Within DFT (r2SCAN), tetragonal W<sub>6</sub>PtRh (space group P4/mmm) (under uniaxial strain of -2% in the [001] direction) is found to have a DOS within ~0.2 eV of E<sub>F</sub> of 0.848 states/eV per atom, an energy difference ΔE with respect to the unstrained lattice of 2.798 meV/atom and a stress along the uniaxial loading direction (positive for tension) of -2.471 GPa.
rhombohedral TaV<sub>2</sub>C<sub>2</sub> (space group R-3m) (biaxially strained by +1.6% in the (11-20) plane) was studied in DFT (r2SCAN), where its DOS within ~0.2 eV of E<sub>F</sub> equals 0.526 states/eV per atom, its energy difference ΔE with respect to the unstrained lattice equals 9.345 meV/atom and its mean in-plane stress (negative in compression) equals 8.300 GPa.
tetragonal PdPtSi<sub>2</sub> (space group P4mm) (+1% uniaxial deformation along [100], cell otherwise fixed) was studied in hybrid DFT (HSE06), where its DOS within ~0.2 eV of E<sub>F</sub> equals 0.132 states/eV per atom, its energy difference ΔE with respect to the unstrained lattice equals 0.851 meV/atom and its stress along the uniaxial loading direction (positive for tension) equals 1.972 GPa.
Ru3Ni2Cu (space group P4mm) was studied in DFT (r2SCAN), where its DOS within ~0.2 eV of E<sub>F</sub> equals 1.182 states/eV per atom.
orthorhombic NiPtCuAl<sub>3</sub> (space group Pmm2) (under an applied pressure of 7.5 GPa) was studied in SG4, where its DOS within ~0.2 eV of E<sub>F</sub> equals 0.415 states/eV per atom.
tetragonal Pd<sub>2</sub>CuSn (space group P4/mmm) was studied in TM, where its DOS within ~0.2 eV of E<sub>F</sub> equals 0.389 states/eV per atom and its mean Fermi speed equals 6.816 10⁵ m/s.
Within HSE06+D3(BJ), 1T-PtSe<sub>2</sub> ([1-100]–[11-20] shear strain: +3.38%) is found to have a DOS within ~0.2 eV of E<sub>F</sub> of 0.067 states/eV per atom.
cubic HfCo<sub>5</sub> (space group F-43m) was studied in mBEEF, where its DOS within ~0.2 eV of E<sub>F</sub> equals 0.960 states/eV per atom, its spin polarization near the Fermi level equals -60.89 % and its largest atomic spin magnetic moment equals 1.887 μB.